DFT results

Ta2Ru3Al3 (Pmmm, No. 47), same cell size and shape as Ta2Ru3Co3 / PBEsol / calculated VBM–CBM gap 0.00 eV
Pt4SeS7, 2D slab, +0.5% in-plane biaxial strain / GFN1-xTB (tight binding) / calculated VBM–CBM gap 1.38 eV
BaSrTi2O6 (Imm2, No. 44), under biaxial strain of -1.5% in the (001) plane / PBEsol / calculated VBM–CBM gap 2.01 eV; vs measured: Ba0.5Sr0.5TiO3 (alloy, Pm-3m): optical gap 3.05 eV (film, spin-coated at 5500 rpm on Si, annealed at 850 C, Tauc plot from reflectance)
Ru5Co4Ni (P4/mmm, No. 123) / PBEsol / calculated VBM–CBM gap 0.00 eV